Calculated properties

CH3CO(a) → CH3C(a) + O(a) on the Ru(10-15) facet
functional: optB88-vdW//rev-vdW-DF2
remark: not checked against measurements
reaction energy with each species adsorbed separately: -0.87 eV

wurtzite ZnO, V_O–V_O pair, ground-state configuration in each charge state
functional: DFT-r2SCAN
remark: not checked against measurements
ΔV_rel (q = +2, E_F = E_V): 4.9 Å^3
relaxation volume for q = +2, E_F at the CBM: 8.2 Å^3
slope of defect formation energy vs. (001) biaxial tensile strain, charge state +2, Fermi level at VBM: -93 meV/%
strain sensitivity of the defect formation energy under [100] uniaxial tensile stress, signed minimum over orientations (q = +2, Fermi level at VBM): -41 meV/%
strain coefficient of the formation energy (tension positive) for uniaxial loading along [100] with free lateral relaxation, most positive over orientations, charge +2, Fermi level at E_V: -3 meV/%

one rhenium atom on an unsupported, defect-free monolayer of 1T-TiS2
functional: RPBE on r2SCAN+rVV10 geometries
remark: the same calculation in r2SCAN+rVV10 missed its lab check; a second code binds it more weakly
E_ads at the most favorable site, referenced to the isolated atom, positive for binding: 5.32 eV
energy at the penetration transition state, referenced to the free atom: -3.66 eV

SiO2 on Si(001), Si dangling bond (backed by three Si, a model of the Pb1 centre) near the interface, 0.7 Å into the Si from interface 2
functional: HISS
remark: one site in one model; shallow levels aren't counted
q(E_F = E_VBM), Si: 0.00 e
q at E_F = E_CBM of Si: -1 e

HfO2 (001) facet (monoclinic, aminated, bridging NH2 density 3.8 nm⁻², bridging OH density 3.8 nm⁻²) after an areal HF uptake of 7.6 nm⁻², cell area 1.05 nm²
functional: r2SCAN+rVV10
remark: a rebuilt layer, which a real surface needn't reach; from a provisional projection; the starting surface has a lower form
mean ICOHP of the intact O–Hf back bonds before modification, for surface O bonded to 1 H of the added atoms: -6.40 eV
back-bond strength as mean ICOHP after modification, intact O–Hf bonds of surface O bonded to 1 added H: -4.26 eV

H/Si(001)-(2×1) (fully covered apart from the reacting sites), band of the bend of GeH bonded to Cl and two Si (the higher in wavenumber of 2 such; one mode per cell) at the reacting site before the step Cl* + H* → HCl(g) (with one atom from each of two neighbouring top atoms that aren't dimerised (GeH-Cl and GeH-H); each site atom also has an outer H), simulation cell of 2.4 nm²
functional: rev-vdW-DF2
remark: not checked against measurements
IR intensity per cell with the field normal to the surface: 7.9 km/mol

orthorhombic Pd2MgCa2 (Immm)
functional: PBEsol + Boltzmann transport
remark: the same calculation in r2SCAN missed its lab check
phonon-limited electrical resistivity along a at 373 K: 7.27 uOhm cm
ρ_ph along the b axis at 373 K: 8.56 uOhm cm
phonon-limited electrical resistivity along c at 373 K: 10.6 uOhm cm
average electrical resistivity over crystal directions at 373 K, phonon scattering only: 8.60 uOhm cm

pristine Mo(110), C atom (bonded to 2 H, N and C) of intact adsorbed BuNH2, at a coverage of 0.89/nm²
functional: r2SCAN on r2SCAN+rVV10 geometries
ground-state QTAIM charge of C: 0.32 e
QTAIM charge of C in the presence of the core hole, including the hole's charge: -0.77 e
increase in the adsorbate's Bader electron population with the core hole (an overestimate of the charge transfer): 0.43

prereaction complex for the ligand exchange WBr5(g) + BH3(g) → WHBr4(g) + BH2Br(g), doublet state
functional: r2SCAN-D4//ωB97X-D3(BJ)
remark: not checked against measurements; strong spin-orbit coupling is left out
enthalpy relative to the separated reactants at 298 K: -38.1 kJ mol⁻¹

vapor-phase elimination of atomic Cl from GaCl2(NC4H8) to give GaCl(NC4H8), ligand: pyrrolidino
functional: PBE0-D3(BJ)//ωB97X-D3(BJ)
remark: not checked against measurements
dissociation energy at 0 K: 4.30 eV

hydrogenated amorphous carbon (a-C:H) with 36% H (modelled as C96H54), one Ar atom, at one cell's bottleneck, in a ring of 24 C atoms, centred 1.72 Å from the nearest atom of the undisturbed glass, closest contact Ar to H 2.09 Å
functional: r2SCAN+rVV10
remark: not checked against measurements; the glass is a bond-switching model
percolation barrier for permeation through the glass, measured from the free gas: 1.59 eV
energy barrier for diffusion along the easiest path through the glass (highest point minus lowest-energy site): 1.87 eV
zero-point contribution to the permeation barrier: 0.02 eV

InGaZnO4 quenched into the amorphous state at 270 K ps⁻¹, O atom (bonded to 2 Ga and 1 Zn at 1.80 to 2.06 Å), quenched, defect-free, sample ID 7
functional: LAK on r2SCAN geometries
remark: such values missed their lab check; a learned potential made the glass
NQCC C_Q for ¹⁷O: 5.30 MHz

the reaction NbH3Cp2* → NbH3(cyclo[CCHCHCHCH])(Cp)* + H* on Si-terminated NbSi2(10-12)
functional: RPBE//rev-vdW-DF2
remark: this method puts whole depositions too far uphill
reaction energy with each species adsorbed separately: -0.31 eV

methylated amorphous SiO2 (a model of SiOCH), with 2.8 Si-CH3 and 1.4 OH per nm², carrying the product of O-H* + Ru(PhEt)(Et-chd) → O-Ru(PhEt)(Et-chd·H)*, H2 adsorbed, 1.45 nm² cell
functional: transition-state theory on ωB97M-V//r2SCAN+rVV10
remark: not checked against measurements; one patch of a glass that a learned potential made; the slab may have a lower form
log10 of the molecular desorption rate constant in s⁻¹ at 150 °C: 12.0
log10 of the molecular desorption rate constant in s⁻¹ at 250 °C: 11.9
log10 of the molecular desorption rate constant in s⁻¹ at 350 °C: 11.9
log10 of the molecular desorption rate constant in s⁻¹ at 450 °C: 11.8

diamond-cubic Ge (Fd-3m), In on Ge's site, charge -1
functional: HSE06 (partly with r2SCAN force constants) + T-matrix
remark: not checked against measurements
resonant frequency of phonon–defect scattering: 1.9 THz

bare W(110) surface, MoCl5 adsorbed on a full inhibitor layer of iodoethane (bound by EtI → C2H4* + I* + ½ H2; 2.7 per nm²), supercell area of 1.48 nm²
functional: transition-state theory on r2SCAN+rVV10
remark: not checked against measurements; it binds more strongly between the inhibitors; the adsorbed precursor is ionized, so this holds only at about one per cell; with estimated vibrations
molecular desorption activation energy from the local Arrhenius slope at 400 °C: 1.62 eV
log10(A_des / s⁻¹) for molecular desorption at 400 °C: 16.8
log10 of the molecular desorption rate constant in s⁻¹ at 250 °C: 1.2
log10 of the molecular desorption rate constant in s⁻¹ at 400 °C: 4.7
log10 of the molecular desorption rate constant in s⁻¹ at 550 °C: 6.9

the gas-phase dissociative ionization e⁻ + CH2F2 → CH2F + F⁺ + 2 e⁻
functional: ωB97M-V//ωB97X-D3(BJ)
thermochemical threshold at 0 K: 22.53 eV

TiN (Fm-3m), Ru migration by the interstitial mechanism
functional: PBEsol on r2SCAN geometries
remark: not checked against measurements
E_m (3D): 0.71 eV
solution energy at the highest saddle point, relative to bulk Ru: 10.36 eV

pair of neutral Be and Nb atoms in vacuum, lowest-energy electronic solution found
functional: scalar-relativistic r2SCAN
energy separation of the two lowest-lying electronic configurations found at an internuclear distance of 0.45 Å: 0.44 eV
energy separation of the two lowest-lying electronic configurations found at an internuclear distance of 1.3 Å: 0.45 eV
energy separation of the two lowest-lying electronic configurations found at an internuclear distance of 1.4 Å: 0.05 eV
energy separation of the two lowest-lying electronic configurations found at an internuclear distance of 1.5 Å: 0.07 eV
energy separation of the two lowest-lying electronic configurations found at an internuclear distance of 1.6 Å: 0.06 eV
energy separation of the two lowest-lying electronic configurations found at an internuclear distance of 1.8 Å: 0.13 eV

O-deficient antipolar orthorhombic (Pbca) HfO2 with 3.12% of the O sites vacant, uncompensated, coherent with the polar phase's (001) plane at 0% biaxial strain, in its own energetically preferred orientation, Hf32O62 simulation cell
functional: DFT (LDA)
remark: not checked against measurements
energy referenced to the polar Pca21 film: -20.1 meV per formula unit

ZrSi (Cmcm), Zr on Si's site paired with one Si vacancy
functional: DFT-r2SCAN
remark: not checked against measurements
binding energy E_b (positive if bound) for Si vacancy and Zr on Si's site: 1.71 eV

one H sitting in an O vacancy of amorphous Ga-Zn oxide having Ga:Zn = 5:1, average over sites
functional: r2SCAN + transition-state theory
remark: a learned potential made the glass; not checked against measurements
log10 rate constant (s⁻¹) at 100 °C for transfer of H from metal to oxygen forming OH, lowest-barrier path, charge state +1: -2.2
log10 rate constant (s⁻¹) at 250 °C for transfer of H from metal to oxygen forming OH, lowest-barrier path, charge state +1: 2.2
log10 rate constant (s⁻¹) at 400 °C for transfer of H from metal to oxygen forming OH, lowest-barrier path, charge state +1: 4.6

reaction Rh(EtCp)(CO)2(g) + 16 H2O(g) → Rh(s) + 9 CO2(g) + 41/2 H2(g)
functional: optB88-vdW//rev-vdW-DF2
remark: this method missed its lab check, putting depositions too far uphill
ZPE-uncorrected reaction energy (electronic energies only): 5.80 eV
Gibbs free energy change at 200 °C for gaseous reactants and products each at 1 bar: -3.96 eV
Gibbs free energy change at 300 °C for gaseous reactants and products each at 1 bar: -5.24 eV
Gibbs free energy change at 400 °C for gaseous reactants and products each at 1 bar: -6.58 eV

the reaction AlH2(acac)* → AlH(acac)* + H* on Al-terminated RuAl(100), acac: acetylacetonate
functional: rev-vdW-DF2
d(Al–H) at the transition state for the bond being cleaved: 3.47 Å
transition-state imaginary-mode wavenumber with immobile slab atoms, sign dropped: 144 cm-1
total net Bader charge of the adsorbed species in the TS geometry: -1.92 e
ZPE(TS) − ZPE(reactant state): -0.07 eV